DFT results

According to HSE06 + one-dimensional multiphonon theory, an O_N-H_i pair in GaN (spin-polarized, total moment 1 μB at charge state +1 and 0 μB at charge state 0, not the lowest-energy structure but a metastable one at charge state +1) (remark: one charge is never the lowest (negative U); the pair isn't bound at some charges; from an extrapolated curve; such values missed their lab check badly, and real capture can be far faster) has a direct multiphonon capture cross-section at 300 K (hole capture at charge 0) of 4.4e-15 cm², a direct multiphonon capture cross-section at 150 K (hole capture at charge 0) of 5.9e-15 cm², a direct multiphonon capture cross-section at 450 K (hole capture at charge 0) of 3.7e-15 cm², a direct multiphonon capture coefficient at 300 K (hole capture at charge 0) of 4.5e-08 cm³/s and an activation energy of the capture cross-section near 300 K (hole capture at charge 0) of -0.01 eV.
According to HSE06 + one-dimensional multiphonon theory, a P_C-V_C pair in 4H-SiC (C(k) and C(k) sites, total magnetization 0 μ_B (q = +3) and 1 μ_B (q = +2)) (remark: the pair isn't bound at some charges; the repulsion is overstated; such values missed their lab check badly, and real capture can be far faster) has a direct multiphonon capture cross-section at 300 K (hole capture at charge +2) of 1.2e-19 cm², a direct multiphonon capture cross-section at 150 K (hole capture at charge +2) of 3.6e-21 cm², a direct multiphonon capture cross-section at 450 K (hole capture at charge +2) of 6.6e-19 cm², a direct multiphonon capture coefficient at 300 K (hole capture at charge +2) of 1.1e-12 cm³/s and an activation energy of the capture cross-section near 300 K (hole capture at charge +2) of 0.12 eV.
According to DD-r2SCAN + one-dimensional multiphonon theory with HSE06 coupling, a Li_Zn-N_O pair in InGaZnO4 (P2/m) (ordered cation arrangement, O site bonded to 2 Ga and 2 Zn at 2.03 Å on average, net magnetization 1 μB (q = -1), 0 μB (q = -2)) (remark: the pair isn't bound at some charges; depends on where the coupling is taken; such values missed their lab check badly, and real capture can be far faster) has a direct multiphonon capture cross-section at 300 K (electron capture at charge -1) of 2.6e-20 cm².
At the DD-r2SCAN + one-dimensional multiphonon theory with HSE06 coupling level, interstitial Pt in diamond cubic Si (Fd-3m) (net spin 1 μB at charge +1 and 0 μB at charge 0) (remark: from an extrapolated curve; near or past the s-wave limit, so it only shows fast capture; such values missed their lab check badly, and real capture can be far faster) shows a direct multiphonon capture cross-section at 300 K (hole capture at charge 0) of 3e-14 cm².